Cr4 Gd4 O20 Si1 [I41/amd] by DFT (r2SCAN) → shear modulus 36 GPa, Young's modulus 97 GPa
Ba4 Cu1 Si19 Zn3 [R3c] by DFT (r2SCAN) → shear modulus 46 GPa, Young's modulus 116 GPa
Cs1 Ge3 Rh4 [P4/nmm] by r2SCAN+rVV10 → shear modulus 30 GPa, Young's modulus 77 GPa
Pd1 Pt1 Si2 [P21/m] by DFT (r2SCAN) → shear modulus 76 GPa, Young's modulus 199 GPa
Pd1 Pt5 [P4/mmm] by DFT (r2SCAN) → shear modulus 57 GPa, Young's modulus 159 GPa
Al2 Ru3 Sc1 [P-3m1] by DFT (r2SCAN) → shear modulus 86 GPa, Young's modulus 224 GPa
C2 Hf1 Pa1 [R-3m] by DFT (r2SCAN) → shear modulus 133 GPa, Young's modulus 331 GPa
Mn2GaCr3S8 [R-3m] by DFT (r2SCAN) → shear modulus 37 GPa, Young's modulus 98 GPa
Ga1 In1 Te2 [R3m] by r2SCAN+rVV10 → shear modulus 15 GPa, Young's modulus 37 GPa
Ca1 Cd1 In4 S4 Se4 [F-43m] by r2SCAN+rVV10 → shear modulus 13 GPa, Young's modulus 38 GPa
C1 Hf1 Ta1 [Pnma] by DFT (r2SCAN) → shear modulus 133 GPa, Young's modulus 330 GPa
Al2W3N6 [P6322] by DFT (r2SCAN) → shear modulus 219 GPa, Young's modulus 529 GPa
Al1 F6 Ga1 Rb2 [Fm-3m] by r2SCAN+rVV10 → shear modulus 17 GPa, Young's modulus 47 GPa
Sc5 Se4 Te4 [P2/m] by r2SCAN+rVV10 → shear modulus 15 GPa, Young's modulus 39 GPa
Ca2Cu6P5 [I4/mmm] by DFT (r2SCAN) → shear modulus 56 GPa, Young's modulus 142 GPa
Cu1 K4 Na1 O3 [Immm] by r2SCAN+rVV10 → shear modulus 14 GPa, Young's modulus 38 GPa
Ge7SiO16 [Cmmm] by r2SCAN+rVV10 → shear modulus 157 GPa, Young's modulus 394 GPa
K1 N2 V1 [C2/c] by r2SCAN+rVV10 → shear modulus 20 GPa, Young's modulus 51 GPa
Al1 Ba2 Bi1 O6 [Fm-3m] by r2SCAN+rVV10 → shear modulus 98 GPa, Young's modulus 242 GPa
As4 Mo3 [P63/m] by r2SCAN+rVV10 → shear modulus 41 GPa, Young's modulus 108 GPa
beryllium aluminate [R-3] by DFT (r2SCAN) → shear modulus 74 GPa, Young's modulus 193 GPa; vs expt.: BeAl2O4 (alexandrite, Pnma): Young's modulus = 451 GPa; BeAl2O4 (olivine, Pnma): shear modulus = 158.58 GPa (298 K, Hill average from single-crystal constants, ultrasonic pulse)
Pd6Ge2Te [P-62m] by r2SCAN+rVV10 → shear modulus 36 GPa, Young's modulus 99 GPa
B3 Ca3 O14 Si2 Ta1 [P321] by DFT (r2SCAN) → shear modulus 84 GPa, Young's modulus 211 GPa
Ge1 O5 S1 [C2/c] by DFT (r2SCAN) → shear modulus 58 GPa, Young's modulus 146 GPa